Compound & Space group & Functional & Result & lab value \\
\hline
Au4Ag3Pd2 & No. 12 & r²SCAN & volume 16.8 A^3/atom & - \\
ScY2CaS4 & No. 10 & r²SCAN & visible light transmission (VLT) through a 10 nm film 85 %; hyperbolic bandwidth 0.00 eV; mean imaginary part of the interband dielectric function from 800 to 2500 nm 9.1 & - \\
GaRu6Ti5 & No. 71 & r²SCAN & CIELAB lightness 81; a* coordinate in CIELAB color space -2; colour coordinate b* -1; chroma (C*ab) 2 & - \\
Zr5Sn3P & P63/mcm & r²SCAN & volume 21.2 A^3/atom & - \\
Pd2YbSi & No. 62 & r²SCAN & imaginary part of the interband dielectric function at 0.5 eV 67; imaginary part of the interband dielectric function at 0.75 eV 41; imaginary part of the interband dielectric function at 1 eV 31; imaginary part of the interband dielectric function at 1.25 eV 24; imaginary part of the interband dielectric function at 1.5 eV 20; imaginary part of the interband dielectric function at 2 eV 17 & - \\
Cu6BiO8 & No. 225 & r²SCAN+U & DOS at the Fermi level 0.047 per eV per atom & - \\
Rh2NiV & No. 166 & r²SCAN & 3d orbital population per V atom (occupied states) 3.8; occupied V 3d band centre relative to EF -2.47 eV; 3d orbital population per Ni atom (occupied states) 8.8; occupied Ni 3d band centre relative to EF -2.13 eV; 4d orbital population per Rh atom (occupied states) 8.2; occupied Rh 4d band centre relative to EF -3.38 eV & - \\
Al4Rh2La3 & No. 12 & r²SCAN & volume 22.9 A^3/atom & - \\
Ag2CO3 & No. 15 & HSE & theoretical energy band gap 2.09 eV & Ag2CO3 (monoclinic, P21/m): band gap = 2.5 eV \\
PSeCl & No. 12 & r²SCAN+rVV10 & electron effective mass along b 0.13 m_0; me* (7° from [001]) 1.1 m_0; electron eff. mass (7° off the (100) normal) 4.9 m_0 & - \\
PdRh2Nb & No. 123 & r²SCAN & enthalpy of formation -0.49 eV per atom & - \\
C7H3KN2O6 & No. 15 & r²SCAN+rVV10 & effective mass of electrons 4.30 m_0 & - \\
In3Lu5O & No. 140 & r²SCAN & volume 24.0 A^3/atom & - \\
Ga5MnV6 & No. 65 & r²SCAN & 4p orbital population per Ga atom (occupied states) 2.5; occupied Ga 4p band centre relative to EF -3.78 eV & - \\
Zn2Ag & No. 63 & r²SCAN & average partial charge on silver by Bader partitioning -0.30 e; average partial charge on zinc by Bader partitioning 0.15 e & - \\
Pd12ZrMg3 & No. 123 & r²SCAN & bare plasma frequency ωpl 4.05 eV; √⟨v_F²⟩ 3.45 ×10⁵ m/s; electrical resistivity times electron MFP 13.5 ×10⁻¹⁶ Ω m²; ħω_p,min 3.08 eV; ħω_p (max) 4.46 eV; product of resistivity and electron mean free path along the most favourable axis 11.2 ×10⁻¹⁶ Ω m² & - \\